PBEsol predicts that HfNiRuZn (space group #47) has a heat of formation of -0.44 eV per atom.
PBEsol predicts that Al2Bi2HfPt4Zr3 (space group #5) has a heat of formation of -0.91 eV per atom.